Simulation summary

KCa3Nb4O12 [Im-3, no. 204] | r²SCAN, from the optical spectrum | plasma frequency ωp of the free electrons: 4.18 eV
RhTe2 [P-3m1, no. 164], wavelength: 1064, thickness: 10 | r²SCAN, from the optical spectrum | plasma frequency ωp of the free electrons: 5.70 eV
Y2H3F [Pn-3m, no. 224] | r²SCAN, from the optical spectrum | plasma frequency ωp of the free electrons: 3.75 eV
Sr2TaO4 [I4/mmm, no. 139] | r²SCAN, from the optical spectrum | plasma frequency ωp of the free electrons: 3.06 eV
Sc2HfN3 [Immm, no. 71] | r²SCAN, from the optical spectrum | plasma frequency ωp of the free electrons: 5.73 eV
Na2CrO2 [P-3m1], wavelength: 633, thickness: 10 | r²SCAN, from the optical spectrum | plasma frequency ωp of the free electrons: 3.47 eV
RbBa3O2 [Cmcm, no. 63] | r²SCAN, from the optical spectrum | plasma frequency ωp of the free electrons: 2.09 eV
Ga3Bi [Pbcm] | r²SCAN+rVV10, from the optical spectrum | plasma frequency ωp of the free electrons: 3.48 eV